Within ωB97M-V/SMD//B3LYP-D4, H3PO4-promoted hydrolysis of the boron–nitrogen bond of B(NH2)2-NHB(NH2)2, a cluster model of BN, in water (3 added explicit waters, c(etchant) = 1 mol/L, along the associative path) (remark: this method missed its lab check) is found to have a Gibbs energy of the third intermediate relative to the separated reactants (adduct, 25 °C) of -54.2 kJ/mol, a Gibbs energy of the fourth transition state relative to the separated reactants (3 H transfers, 25 °C) of 11.5 kJ/mol, a Gibbs energy of the fourth intermediate relative to the separated reactants (adduct, 25 °C) of -38.7 kJ/mol, a Gibbs energy of the fifth transition state relative to the separated reactants (B-N breaks, 25 °C) of -2.7 kJ/mol and a Gibbs energy of the product complex relative to the separated reactants (25 °C) of -78.9 kJ/mol.